According to r2SCAN with HSE06 band edges, a substitutional F impurity at the O site in pyrochlore Lu2Sn2O7 (Wyckoff position 48f (0.41, 0.12, 0.12), at the chemical potential limit most favorable to the defect) has a formation energy with Fermi level in mid gap of 0.00 eV.

According to DFT (r2SCAN), a random solid solution of Al3.778Bi0.222C3 (space group R-3m) (remark: The cell didn't keep the structure that is given, since its atoms moved up to 1.0 Å from their sites, so its values are those of a distorted form) has a volume of 12.0 Å³/atom.

According to r2SCAN with HSE06 band edges, a substitutional La impurity at the Ba site in orthorhombic BaTi2O5 (space group Pnma) (remark: further charges may be stable) has a unpaired electrons (charge +1) of 0.00 and a unpaired electrons (charge 0) of 1.

At the hybrid DFT (HSE06) level, the H–Ge complex (H_i–Ge_Al) in α-Al2O3 (space group R-3c) shows a binding energy (positive if they attract) (Fermi level at the valence band's top) of -0.42 eV, a binding energy (positive if they attract) (Fermi level at mid-gap) of -0.42 eV and a binding energy (positive if they attract) (between neutral defects) of 2.43 eV.